| crystal | case | theory | remark | result |
|---|---|---|---|---|
| nitrogen-doped polar orthorhombic Hf₀.₅Zr₀.₅O₂ (space group Pca2_1), N on 3.12% of anion sites, compensating V_O on 1.56% of O sites | (001) film, -2% biaxial strain, one Hf₁₆Zr₁₆O₆₁N₂ SQS | PBEsol | not checked against measurements | cell parameter a 5.134 Å; lattice parameter b 4.935 Å; c 5.144 Å |
| Na-doped polar orthorhombic ZrO₂ (Pca2₁) with Na on 6.25% of cation sites and charge-compensating vacancies on 4.69% of O sites | zero stress, one Zr₃₀Na₂O₆₁ special quasirandom structure (SQS) | LDA | not checked against measurements | cell parameter a 5.187 Å; lattice parameter b 5.024 Å; c 5.082 Å |
| ZnO:Cd (8.33 cat%), layered hexagonal structure with the layers fixed flat | in-plane lattice fixed to that of wurtzite (0001) at -3% biaxial strain, one Zn₄₄Cd₄O₄₈ special quasirandom structure | r²SCAN+rVV10 | not checked against measurements | cell parameter a 3.159 Å; c 5.646 Å |
| Zn₀.₆₇Mg₀.₃₃O with 8.33% cation-site Ga doping compensated by 4.17% cation-site vacancies in the layered-hexagonal (h-BN-type) phase, layers held planar | zero stress, one Zn₂₆Mg₁₆Ga₄O₄₈ special quasirandom structure (SQS) | r2SCAN | not checked against measurements | cell parameter a 3.433 Å; c 4.344 Å |
| Be+Si co-substituted GaN in the zinc blende structure (cation site fractions: Be 12.5%, Si 12.5%) | zero stress, one Ga₃₆Be₆Si₆N₄₈ special quasirandom structure (SQS) | r²SCAN+rVV10 | not checked against measurements | cell parameter a 4.385 Å |
| Li+Ta co-substituted AlN in the zinc blende structure (cation site fractions: Li 12.5%, Ta 12.5%) | zero stress, one Al₃₆Li₆Ta₆N₄₈ special quasirandom structure (SQS) | PBEsol | not checked against measurements | cell parameter a 4.451 Å |
| GaN, layered hexagonal, buckling suppressed by constraint, cation-site dopants Li (2.08%) and Hf (4.17%) | zero stress, one Ga₄₅Hf₂LiN₄₈ special quasirandom structure (SQS) | r2SCAN | not checked against measurements | cell parameter a 3.320 Å; c 4.741 Å |
| AlN, layered hexagonal, buckling suppressed by constraint, cation-site dopants Li (8.33%) and Hf (16.7%) | zero stress, one Al₃₆Hf₈Li₄N₄₈ special quasirandom structure (SQS) | r2SCAN | not checked against measurements | cell parameter a 3.396 Å; c 4.231 Å |
| wz-ZnO:Na,In with 16.7% Na and 16.7% In as percentages of all cation sites | zero stress, one Zn₃₂Na₈In₈O₄₈ special quasirandom structure (SQS) | LDA | not checked against measurements | cell parameter a 3.305 Å; c 5.226 Å |
| AlN, layered hexagonal, buckling suppressed by constraint, cation-site dopants Zn (8.33%) and Hf (8.33%) | in-plane lattice fixed to that of wurtzite (0001) at -1% biaxial strain, one Al₄₀Zn₄Hf₄N₄₈ special quasirandom structure | r²SCAN+rVV10 | not checked against measurements | cell parameter a 3.130 Å; c 4.588 Å |
| wurtzite-type GaN with iron substituted on 4.17% of the cation sites | zero stress, one Ga₄₆Fe₂N₄₈ special quasirandom structure (SQS) | LDA | not checked against measurements | cell parameter a 3.153 Å; c 5.141 Å |
| Al₀.₆₇Sc₀.₃₃N, layered hexagonal, buckling suppressed by constraint, cation-site dopants Mg (4.17%) and Ti (4.17%) | zero stress, one Al₂₈Sc₁₆Ti₂Mg₂N₄₈ special quasirandom structure (SQS) | r²SCAN+rVV10 | not checked against measurements | cell parameter a 3.449 Å; c 4.288 Å |
| Be+Ti co-substituted AlN in the zinc blende structure (cation site fractions: Be 12.5%, Ti 12.5%) | zero stress, one Al₃₆Be₆Ti₆N₄₈ special quasirandom structure (SQS) | LDA | not checked against measurements | cell parameter a 4.323 Å |
| vanadium-doped TiO₂ (anatase) with titanium vacancies (Ti sites per 16 f.u.: 4 substituted, 1 empty) | most favorable arrangement found, C2 symmetry, no external stress, a ≤ b in the ideal anatase frame | LDA | not checked against measurements | lattice parameter along the a axis 3.731 Å; b 3.731 Å; lattice constant c 9.312 Å; V/Z 32.41 Å3; maximum deviation of the cell angles from 90° 0.4 ° |
| wurtzite-type ZnO with cadmium substituted on 25% of the cation sites | (0001) film, 0% biaxial strain, one Zn₃₆Cd₁₂O₄₈ SQS | LDA | not checked against measurements | cell parameter a 3.278 Å; c 5.261 Å |
| AlN, layered hexagonal, buckling suppressed by constraint, cation-site dopants Ca (16.7%) and Ti (16.7%) | in-plane lattice fixed to that of wurtzite (0001) at -1% biaxial strain, one Al₃₂Ca₈Ti₈N₄₈ special quasirandom structure | LDA | not checked against measurements | cell parameter a 3.197 Å; c 4.499 Å |
| rock-salt (B1) MgO in which 2 Mg are replaced by Ge and 2 Mg are removed, per 16 formula units | most favorable arrangement found, cell and ions relaxed, space group P4/mmm, referred to pseudo-cubic axes a ≤ b ≤ c | LDA | not checked against measurements | lattice parameter along the a axis 4.086 Å; b 4.182 Å; lattice constant c 4.182 Å; V/Z 17.86 Å3 |
| Ca-doped polar orthorhombic Hf₀.₇₅Zr₀.₂₅O₂ (Pca2₁) with Ca on 6.25% of cation sites and charge-compensating vacancies on 3.12% of O sites | zero stress, one Hf₂₃Zr₇Ca₂O₆₂ special quasirandom structure (SQS) | r2SCAN | not checked against measurements | cell parameter a 5.265 Å; lattice parameter b 5.044 Å; c 5.108 Å |
| co-substituted layered hexagonal Al₀.₇₅Sc₀.₂₅N (no buckling allowed) with Si at a cation fraction of 4.17% and C at an anion fraction of 4.17% | zero stress, one Al₃₄Sc₁₂Si₂C₂N₄₆ special quasirandom structure (SQS) | r²SCAN+rVV10 | not checked against measurements | cell parameter a 3.387 Å; c 4.268 Å |
| layered hexagonal (held flat) GaN with Be on 12.5% of the cation sites and Sn on 12.5% of the cation sites | stress-free, one quasi-random Ga36Be6Sn6N48 cell | r²SCAN+rVV10 | not checked against measurements | cell parameter a 3.280 Å; c 4.838 Å |
| co-substituted layered hexagonal Al₀.₇₅Sc₀.₂₅N (no buckling allowed) with Hf at a cation fraction of 4.17% and C at an anion fraction of 4.17% | zero stress, one Al₃₄Sc₁₂Hf₂C₂N₄₆ special quasirandom structure (SQS) | r2SCAN | not checked against measurements | cell parameter a 3.415 Å; c 4.318 Å |
| carbon-doped polar orthorhombic HfO₂ (space group Pca2_1), C on 1.56% of anion sites, compensating V_O on 1.56% of O sites | fully relaxed Hf₃₂CO₆₂ supercell | PBEsol | not checked against measurements | cell parameter a 5.207 Å; lattice parameter b 5.037 Å; c 5.062 Å |
| rock salt-type Al₀.₆₇Sc₀.₃₃N:Mg,Si (8.33% Mg, 8.33% Si, relative to all cations) | zero stress, one Al₂₄Sc₁₆Si₄Mg₄N₄₈ special quasirandom structure (SQS) | PBEsol | not checked against measurements | cell parameter a 4.220 Å |
| Zr-site co-substituted SrZrO₃ perovskite (1 Y + 1 Nb, 8-f.u. cell) | most favorable arrangement found, cell and ions relaxed, space group P1̄, referred to pseudo-cubic axes a ≤ b ≤ c | PBEsol | not checked against measurements | lattice parameter along the a axis 4.087 Å; b 4.098 Å; lattice constant c 4.101 Å; V/Z 68.67 Å3; mean metal–anion–metal bridging angle between octahedra 154.5 °; maximum deviation of the cell angles from 90° 0.6 ° |